hexagonal Sc2O2S(0001) on a rhombohedral Ca2Pt3O8(0001) substrate by r2SCAN+rVV10 => work per unit area to separate the interface into two free surfaces 0.51 J m-2, minimum interfacial distance 2.37 Å, interface dipole potential 0.97 eV
diamond(110)–CuSe2 interface by r²SCAN => interfacial energy σ 4.13 J m-2